Calculated properties

[B3LYP] Rb2CaCl2I2 (space group I4/mmm), at 3 GPa: computed minimum direct band gap = 5.779 eV
[HISS+SOC] BaIn2TeSe3 (space group C2), -3% biaxial strain in the (100) plane: computed minimum direct band gap = 2.672 eV